Simulation summary

GaP, neutral Ga-site vacancy (VGa), supercell of 32 atoms, under gallium-rich conditions
functional: PBEsol
formation energy E<sub>f</sub>: 4.39 eV

InCuO<sub>2</sub> (P3m1), (11-20) facet, 6.9 Å thin film
functional: PBEsol
average nearest-neighbor distance ⟨d<sub>NN</sub>⟩: 1.967 angstrom
vertical distance between the film's topmost and bottommost nuclei: 5.470 angstrom
separation of the closest pair of atoms: 1.843 angstrom

Ni<sub>2</sub>Y (Fd-3m)
functional: r2SCAN
E<sub>f</sub>: -0.39 eV per atom

AlTaZrC (P-3m1), neutral Al self-interstitial (Al<sub>i</sub>), 32-atom supercell
functional: PBEsol
electronic density of states near the Fermi level (within about 0.4 eV): 0.367 states/eV per atom

MgS (P4<sub>2</sub>/mnm)
functional: HSE06@PBE
calculated bandgap: 4.56 eV

ordered PbSe<sub>0.8</sub>Te<sub>0.2</sub> (R-3m), (11-20) facet, 6.5 Å thin film
functional: PET-OMat-S (machine-learned potential)
γ<sub>surf</sub>: 0.45 J/m2

NbTaTiC<sub>3</sub> (Imm2), (010) facet, 6.6 Å thin film
functional: PBE
electronic density of states near the Fermi level (within about 0.2 eV): 0.240 states/eV per atom

Sb<sub>2</sub>Te<sub>3</sub> (R-3m), isolated sheet, 3-layer slab
functional: LDA (VWN)
remark: doubtful: the gap is so narrow that the bands may be inverted
direction-averaged hole mass m<sub>h</sub> (harmonic mean): 0.393 m_0

orthorhombic SiSe<sub>2</sub> (Ibam), neutral interstitial O atom (O<sub>i</sub>), supercell of 36 atoms, under silicon-rich conditions
functional: PBE+D3(BJ)
formation energy E<sub>f</sub>: -1.41 eV

In2GaS4 (P3m1), sheet, 1 layer
functional: MACE-MPA-0 (machine-learned potential)
remark: doubtful: it includes the strain energy of another functional's geometry
E<sub>f</sub>: -0.53 eV per atom

Bi4Sb2Te9, sheet
functional: PBEsol
calculated bandgap: 0.76 eV

SnHfSr<sub>2</sub>O<sub>6</sub> (I4/m), (100) facet, 5.7 Å thin film
functional: SevenNet-l3i5 (machine-learned potential)
γ<sub>surf</sub>: 0.99 J/m2